crystal; space group; case; method; remark; result
H-passivated Si(001)-2×1; -; "band of the wag of GeH2 bonded to two Si (mixed with the twist of GeH2 bonded to two Si; 2 modes per cell) at the reacting site before the step H* + H* → H2(g) (with one atom from each of two neighbouring top atoms that aren't dimerised (GeH-H and GeH-H); each site atom also has an outer H), 2.4 nm² surface cell"; r2SCAN+rVV10; -; "intensity-weighted average harmonic wavenumber 594 cm-1; harmonic frequency with H replaced by D 426 cm-1"
beta-silicon nitride; No. 176; nitrogen self-interstitial, charge 0, C1 but nearly Cs symmetry, local vibrational mode: the 2nd highest of 2, an asymmetric Si-N-Si stretch, in a phonon gap; DFT (r2SCAN); its lab check passed, but had no case like this; "mode frequency (harmonic) 824 cm-1; ν̃_harm (¹⁴N → ¹⁵N at the defect's N) 817 cm-1; harmonic frequency with ¹⁵N substituted for ¹⁴N at an N site 1.32 Å from the defect N atom 814 cm-1"
monoclinic hafnium oxide; -; nitrogen–nitrogen complex (N_{i}–N_{i}), charge -1, Ci symmetry, local vibrational mode: the only one, mainly a stretch of N-N; DFT (r2SCAN); its lab check passed, but had no case like this; "mode frequency (harmonic) 2032 cm-1; harmonic frequency with ¹⁵N substituted for ¹⁴N at both N atoms of the defect 1963 cm-1"
a-SiO2 with 4.1 surface OH sites per nm²; -; "band of the bend of OH bonded to Si (mixed with the Si-O stretch of OH bonded to Si; the higher in wavenumber of 2 such; 2 modes per cell) at the reacting site before the step O-H* + O-MoCl4* → (O)2MoCl3* + HCl (earlier: MoCl5 binds at O-H and loses Cl as HCl), 1.5 nm² surface cell"; r2SCAN+rVV10; "such values missed their lab check in r2SCAN+rVV10; one small patch, and a learned potential made the glass"; intensity-weighted average harmonic wavenumber 879 cm-1
Ge(001)-(2×1):H surface (termination intact outside the sites involved); -; band of the antisymmetric deformation of SiH3 bonded to Ge (4 modes per cell) at the reacting site after the step Si2H6(g) → SiH3* + SiH3* (at the two atoms of one dimer (bare Ge and bare Ge)), 2.6 nm² surface cell; rev-vdW-DF2; the product may have lower forms; intensity-weighted average harmonic wavenumber 903 cm-1
corundum (alumina); -; carbon substitutional on oxygen, charge +2, C1 symmetry, local vibrational mode: the only one; DFT (r2SCAN); "its lab check passed, but had no case like this; may lie within the host's longitudinal optical band"; "mode frequency (harmonic) 910 cm-1; harmonic wavenumber ν̃ with the defect's carbon-12 atom replaced by carbon-13 889 cm-1"
4H-silicon carbide; -; scandium–carbon complex (Sc_{Si}–C_{i}), 4H polytype, charge -1, Cs symmetry, local vibrational mode: the 3rd highest of 3, mostly of atoms other than the defect's C, in a phonon gap; HSE06 at r2SCAN's lattice; its lab check passed, but had no case like this; mode frequency (harmonic) 673 cm-1